an O vacancy near the interface of amorphous SiO2 on β-Ga2O3(-201), 1.7 Å into the β-Ga2O3 from interface 1, total charge +2, reaction: H in the O vacancy + H on a nearby anion → the vacancy + H2 by HISS (remark: one path at one site in one model; the reactants have a lower arrangement; not checked against measurements) -> ETS − EIS 1.14 eV, ΔE = E_final − E_initial 0.52 eV
TS of the protolysis IrF6(g) + CH3C(O)OH(g) → Ir(CH3C(O)O)F5(g) + HF(g), quartet PES by ωB97X-D3(BJ) -> Ir-F distance (breaking bond) 2.57 angstrom, order of the breaking iridium-fluorine bond from Mayer analysis 0.18, H-O distance (breaking bond) 1.70 angstrom, order of the breaking hydrogen-oxygen bond from Mayer analysis 0.06, r(Ir–O) for the bond being formed 2.60 angstrom, Mayer bond order of the developing iridium–oxygen bond 0.11
orthorhombic TiSi2 [#70], argon trapped by the titanium vacancy, Ar coordinated by 4 Ti and 10 Si, one Si displaced from its lattice site onto the Ti sublattice by r2SCAN -> Ar vibrational energy ħω (lowest of three modes, frozen host lattice) 23 meV, intermediate ħω of the three localized Ar modes in a rigid host lattice 26 meV, highest Ar vibrational frequency ħω in the rigid-lattice approximation 27 meV
3C-SiC [#216], C-on-Si antisite paired with B on the Si site, 3C polytype, charge 0, spin 1/2, about Cs symmetry, nucleus: C with 1 B at 1.64 Å and 3 Si at 1.90 to 1.91 Å, 3.18 Å from the atom with the most spin, mean of 2 alike by DD-PBE0 on HSE06 geometries -> ¹³C isotropic hyperfine parameter a_iso 8.31 MHz, axial component b of the carbon-13 hyperfine tensor (A∥ = a + 2b) 3.03 MHz, atomic spin population (Voronoi partitioning) 0.026 electrons
amorphous-phase Al3O3N, reaction Al-O + H2 → Al-H + H-O of one molecule with one Al-O bond, at one 1.78 Å bond picked for a low product, with the attacked Al bonded to 4 O and 1 N, and the leaving O to 3 Al at angles of 131° and 134° to the bond, with the molecule beside it, before it reacts by r²SCAN+rVV10 (remark: a learned potential made the glass) -> d(Al–O) between the attacked and leaving atoms 1.78 angstrom, Al–H attack distance (target atom to the attacking atom of the molecule) 2.58 angstrom, H–H separation between the attacking and transferring atoms of the molecule 0.75 angstrom, interatomic distance between the departing O and the migrating H 2.29 angstrom
gallium zinc oxide (amorphous, 5 Ga per 1 Zn), O atom (bonded to 3 Ga; 3.38 Å from the defect) at an O vacancy (charge +2; the missing O was bonded to 3 Ga; nearest metals Ga at 1.9 Å, Ga at 2.8 Å, Ga at 2.9 Å, Ga at 3.1 Å and Ga at 3.6 Å) by HSE06 on r²SCAN geometries (remark: such values missed their lab check; a learned potential made the glass; includes a lasting rearrangement of the glass) -> oxygen-17 quadrupolar coupling C_Q 5.75 MHz
reaction Ti(cyclo[CCHCHCHCHCH])(C6H6)* → Ti(C6H6)* + cyclo[CCHCHCHCHCH]* on Si-terminated TiSi(210) (axes b < c < a) by harmonic transition-state theory on r²SCAN+rVV10//rev-vdW-DF2 (remark: the same calculation in rev-vdW-DF2 missed its lab check on barriers; the saddle has no imaginary mode on a rigid slab) -> base-10 logarithm of the per-site reverse rate constant in s⁻¹ at 300 °C and unit coverages 7.7
gallium zinc oxide (amorphous, 2 Ga per 1 Zn), Ga atom (bonded to 4 O; 3.51 Å from the defect) at an O vacancy (charge 0; the missing O was bonded to 2 Ga and 1 Zn; nearest metals Ga at 1.5 Å, Ga at 1.6 Å, Zn at 3.3 Å, Ga at 3.3 Å and Ga at 3.5 Å) by LAK on r²SCAN geometries (remark: such values missed their lab check; a learned potential made the glass) -> ⁷¹Ga NMR quadrupolar coupling parameter C_Q 23.3 MHz
reaction 1/2 [Cu(iPr-amd)]2(g) + 1/2 Al(CH3)3(g) → Cu(s) + 1/2 Al(iPr-amd)(CH3)2(g) + 1/2 HiPr-amd(g) + 1/4 C2H4(g), HiPr-amd: N,N'-diisopropylacetamidine, iPr-amd: N,N'-diisopropylacetamidinate by rev-vdW-DF2 (remark: this method missed its lab check, putting depositions too far uphill) -> electronic contribution to the reaction energy -1.11 eV, free energy of reaction, ΔGr, at 200 °C and a partial pressure of 1 bar for each gas -1.31 eV, free energy of reaction, ΔGr, at 300 °C and a partial pressure of 1 bar for each gas -1.35 eV, free energy of reaction, ΔGr, at 400 °C and a partial pressure of 1 bar for each gas -1.40 eV
(0001)-oriented β-Si3N4 with surface concentrations of 6.0 × 10¹⁴ NH2/cm² and 6.0 × 10¹⁴ NH/cm², C atom (in C2H10N3Si; bonded to 3 H and N; one of 2 alike) of the adsorbed product of the step N-SiH(NMe2)2* + N2H4 → N-SiH(NMe2)(NHNH2)* + HNMe2 (earlier: SiH(NMe2)3 binds at N-H and loses NMe2 as HNMe2), surface coverage 0.67 nm⁻² by PBEsol ΔSCF on r²SCAN+rVV10 geometries (remark: its lab check passed, but had no case like this; the product may have lower forms) -> C 1s BE (vs. E_vac of the adsorbate-free surface, one-point calibration to experiment) 289.90 eV
amorphous mixed oxide of indium, gallium and zinc in the atomic proportions 1:4:1, O atom (bonded to 3 Ga and 1 Zn; to 3 Ga without the defect; 3.18 Å from the defect) at an O vacancy holding one H (charge +1; as H on metal; the missing O was bonded to 1 In, 1 Ga and 1 Zn; nearest metals Ga at 1.9 Å, In at 2.1 Å, Zn at 2.2 Å, Ga at 3.5 Å and Zn at 3.6 Å) by r2SCAN (remark: not checked against measurements; a learned potential made the glass; without the cell's charged background, about 0.2 eV higher per unit of positive charge; with the core hole its sign may differ) -> initial-state oxygen 1s core-electron binding energy minus its mean value in the film without defects 0.45 eV, initial-state contribution to the O 1s binding energy shift, referenced to the same atom with no defect present 0.38 eV
C interstitial near the SiO2/4H-SiC(1-100) interface, 4H-SiC side of interface 1, 2.4 Å deep, C_1Si_2 in the +2 state, C_1Si_3 in the -2 state by HSE06 (remark: one site in one model; the defect moves or rebonds away from this site; its depth differs with its charge; this method missed its lab check; includes rebonding) -> vertical transition level for charge +1 to 0 above the VBM of 4H-SiC 2.17 eV, reorganisation energy released in charge state 0 after vertical charge transition from +1 0.79 eV, vertical transition level for charge 0 to +1 above the VBM of 4H-SiC 0.46 eV, reorganisation energy released in charge state +1 after vertical charge transition from 0 0.92 eV, offset ΔQ of the potential energy minima in the configuration coordinate diagram, +1/0 6.8 amu^½ Å